Computed values

compound & system & functional & remark & result \\
\hline
the gas-phase dissociative ionization e⁻ + GeMe3(dmp) → GeMe3⁺ + dmp + 2 e⁻ & dmp: 3-dimethylaminopropyl & B2GP-PLYP-D3(BJ)//ωB97X-D3(BJ) & not checked against measurements & thermochemical threshold Eth(0 K) 9.58 eV \\
a single Hf adatom on bare MgO(100) & - & rev-vdW-DF2 & the same calculation in r2SCAN+rVV10 missed its lab check on metal adatoms & adatom adsorption energy, E_ads = E(slab+atom) − E(slab) − E(atom) -1.918 eV \\